{"formula": "Sn(OH)2F-OSn(OH)3 in an aqueous medium", "case": "reactant, before attack at the bond written as a dash", "xc": "ωB97M-V/SMD//B3LYP-D4", "Sn-O Wiberg bond order (bond to the leaving group)": 0.71, "intrinsic atomic orbital charge on the central Sn [e]": 2.08, "intrinsic atomic orbital charge on the leaving O [e]": -1.02, "HOMO energy [eV]": -11.564, "LUMO energy (may be a diffuse state) [eV]": -0.750}
{"formula": "intermediate in the aqueous cleavage of the Sn-O bond of Sn(OH)3-OIn(OH)2(H2O) (a cluster model of an oxide of In, Ga, Zn or Sn, such as IGZO or ITO) by HF with H3O⁺", "case": "3 further explicit waters, etchant at 1 mol/L, its parts already together, a path on which the metal first binds the new group; at this point: with the bond whole and a new group other than water on the metal", "xc": "ωB97M-V/SMD//B3LYP-D4", "Sn-O Wiberg bond order (bond to the leaving group)": 0.39, "intrinsic atomic orbital charge on the central Sn [e]": 1.98, "intrinsic atomic orbital charge on the leaving O [e]": -0.87, "Sn-F Wiberg bond order (new bond)": 0.43}
{"formula": "second intermediate of Sn-O bond breaking in the aqueous etching of SnO2 by H3PO4 (modeled with the Sn(OH)3-OSn(OH)3 cluster)", "case": "3 further explicit waters, etchant at 1 mol/L, a path on which the metal first binds the new group; at this point: with the bond whole and a new group other than water on the metal", "xc": "ωB97M-V/SMD//B3LYP-D4", "Sn-O Wiberg bond order (bond to the leaving group)": 0.44, "intrinsic atomic orbital charge on the central Sn [e]": 1.98, "intrinsic atomic orbital charge on the leaving O [e]": -0.85}
{"formula": "TS2 for Sn–O bond cleavage in Sn(OH)3-OSn(OH)3 (SnO2 cluster model) by aqueous HF2⁻", "case": "3 further explicit waters, etchant at 1 mol/L, a path on which the metal first binds the new group; at this point: Sn-F forms and H transfer", "xc": "ωB97M-V/SMD//B3LYP-D4", "Sn-O Wiberg bond order (bond to the leaving group)": 0.40, "intrinsic atomic orbital charge on the central Sn [e]": 2.00, "intrinsic atomic orbital charge on the leaving O [e]": -0.84, "Sn-F Wiberg bond order (forming bond)": 0.08}